Calculated properties

Calculations on the reaction Si-F + HBr → Si-Br + HF of one molecule with one Si-F bond in fluorinated silicate glass (SiOF) containing 7 at.% F (Si36F8O68 cell) (at one 1.57 Å bond picked as typical, with the attacked Si bonded to 1 F and 3 O, and the leaving F to 1 Si, with the molecule beside it, before it reacts) with r2SCAN+rVV10 (remark: the glass is a bond-switching model) yield a distance from the attacked Si to the leaving F of 1.58 Å, a distance from the attacked Si to the molecule's Br of 5.26 Å, a distance from the molecule's Br to the transferred H of 1.43 Å and a distance from the leaving F to the transferred H of 2.66 Å.